Si dangling bond with two Si and one O back bonds near the Si(001)/HfSiO$_4$ interface, 0.7 Å into the Si from interface 1, the upper (001) face of Si against HfSiO4, total charge 0, reaction: Si• + H2O → Si-OH + H by r2SCAN (remark: one path at one site in one model; the released atom ends up bonded, not free; not checked against measurements) → final-state energy relative to the isolated neutral dangling bond and gas-phase H$_2$O -0.81 eV